Calculated properties

Si(OEt)4 adsorbed on Ge(100)-(2×1), with one H on each dimer atom, non-dissociative adsorption, θ = 0.78 nm⁻² | ωB97M-V//r2SCAN+rVV10 (remark: not checked against measurements) | adsorption energy (negative if bound) -0.68 eV
Hf_Nb point defect in R3c LiNbO3, located at the 180° domain wall with wall plane (11-20), Y domain wall, defect in charge state -1 at fractional (0.5, 0.5, 0.5) of the non-polar rhombohedral parent cell, 82 Å² of wall area per defect | HSE06 on r2SCAN+rVV10 geometries (remark: not checked against measurements; uncorrected for its images' field, which can attract the wall) | barrier for the wall to step through the defect (easier direction) 0.093 eV | barrier for the wall to step through the defect (harder direction) 0.096 eV | highest overall climb for the wall to pass the defect (easier direction) 0.341 eV | highest overall climb for the wall to pass the defect (harder direction) 0.343 eV
amorphous WSi2 (a-WSi2), melt-quenched, static structure | LDA + Kubo-Greenwood on PBEsol geometries (remark: the same calculation in r2SCAN missed its lab check on glasses; the true value may be far higher, owing to localization; such Si-rich glasses come out far too low; not fully relaxed; a learned potential made the glass) | residual resistivity 287 μΩ cm
gas-phase dissociative electron attachment e⁻ + HNEt2 → NHEt + C2H5⁻, parent molecule: diethylamine | B2GP-PLYP-D3(BJ)//ωB97X-D3(BJ) (remark: not checked against measurements) | thermochemical threshold energy at 0 K 3.70 eV
bixbyite yttrium oxide, Ti_Y defect, at the 8a Wyckoff position, CN = 6 (O), d_avg = 2.28 Å, Δμ_i = 0 for all exchanged species, referenced to the pure elements | r2SCAN with HSE06 band edges (remark: not checked against measurements) | formation energy with Fermi level in mid gap 1.29 eV | most stable charge with Fermi level in mid gap 1 e
amorphous In-Ga oxide (In:Ga = 1:1), O atom (bonded to 1 In and 2 Ga; 3.70 Å from the defect) at interstitial H (charge -1; as H on metal; nearest metals Ga at 1.6 Å, In at 1.9 Å, Ga at 2.7 Å, In at 2.9 Å and Ga at 3.0 Å) | r2SCAN meta-GGA (remark: not checked against measurements; a learned potential made the glass; usually not the lowest form at this charge; without the cell's charged background, about 0.2 eV higher per unit of positive charge; with the core hole its sign may differ) | initial-state O 1s binding-energy shift (relative to its element's mean in the defect-free film) -0.16 eV | initial-state O 1s binding-energy shift (relative to the same atom without the defect) 0.12 eV
interstitial oxygen in amorphous gallium zinc oxide (Ga:Zn = 1:5), site that forms a peroxide in charge state 0, with one O bonded to Zn at 1.93 and 1.95 Å and the other to Zn at 1.95 Å and Ga at 1.98 Å | DD-PBE0 (remark: a learned potential made the glass; not checked against measurements, and a related check on crystals missed; a single hole may be bound too weakly; one site in one model) | transition level below conduction band (0/-1) 0.85 eV | transition level below conduction band (-1/-2) 2.14 eV | transition level above valence band (0/-1) 2.73 eV | transition level above valence band (-1/-2) 1.45 eV
InGaZnO4 (amorphous, low density, 5.24 g/cm³), O atom (neighbours Ga at 1.96 Å (which has 5 O), Zn at 2.00 Å (4 O), In at 2.03 Å (5 O)), sample 2, generated by quenching, no defect introduced, smeared by 1 eV, energy axis anchored to the peak position measured for ZnO | r2SCAN with a full core hole (remark: not checked against measurements; a learned potential made the glass) | peak cross-section of the O K-edge absorption (1st of 3 peaks) 0.69 Mb | peak cross-section of the O K-edge absorption (2nd of 3 peaks) 0.77 Mb | peak cross-section of the O K-edge absorption (3rd of 3 peaks) 0.84 Mb
surface reaction Rh(CH3)Cl2(ads) + H(ads) → RhCl2(ads) + CH4(ads) on Rh(111) | RPBE//rev-vdW-DF2 | activation barrier from the separately adsorbed reactants 0.36 eV
amorphous HfO2 surface with an OH density of 6.7 nm⁻², H2 adsorbed on a full inhibitor layer of 3-hexyne (bound by hexyne + H* → C6H11*; 2.5 per nm²), 1.19 nm² supercell, gas pressure 10 Pa | transition-state theory on rev-vdW-DF2//r2SCAN+rVV10 (remark: r2SCAN+rVV10 missed its lab check on layers' densities and losses; one patch of a glass that a learned potential made) | log10 of the equilibrium fractional coverage by the intact molecule, ignoring reactions (250 °C) -8.7
α-quartz SiO2(0001) with 9.7 geminal silanols per nm², etch step (*O)2SiF(OH) + HF(g) + HF(g) → (*O)SiF2(OH) + *OH + HF(g) (HF breaking the Si-O back bond, with a second HF as the proton's relay), 1.44 nm² cell | transition-state theory on ωB97M-V//r2SCAN+rVV10 with a CCSD(T) cluster correction (remark: r2SCAN+rVV10 missed its lab check on barriers; a higher saddle may lie on the way; the saddle may be that of another motion) | log10 of the rate constant of crossing the barrier in s⁻¹ (from the adsorbed state, 25 °C) -16.7 | log10 of the rate constant of crossing the barrier in s⁻¹ (from the adsorbed state, 250 °C) -4.4 | log10 of the rate constant of crossing the barrier in s⁻¹ (from the adsorbed state, 600 °C) 2.2
a 6-atom Ta cluster on monolayer WS2, lowest form found, unreacted with the surface | HSE06+D3(BJ)//r2SCAN+rVV10 (remark: the same calculation in r2SCAN+rVV10 missed its lab check; a much lower form may have been missed; rests on an intact structure that is metastable against reacting with the surface) | energy to split into adsorbed clusters of 4 and 2 atoms 5.53 eV